Calculated properties

Crystal & Space group & Theory & Absorption of a small sphere in water (400 to 700 nm) [μm²/μm³] & Absorption of a small sphere in water (700 to 1350 nm) [μm²/μm³] \\
\hline
MgPd6Sn & P4/mmm & r2SCAN & 16 & 4.2 \\